First-principles data

[r2SCAN+rVV10 and r2SCAN] Ba4BiPO in I4mm (remark: signs depend on the cell's orientation): piezoelectric strain coefficient (d15) = -2.7 pC/N, piezoelectric strain coefficient (d31) = -1.6 pC/N, piezoelectric strain coefficient (d33) = 4.5 pC/N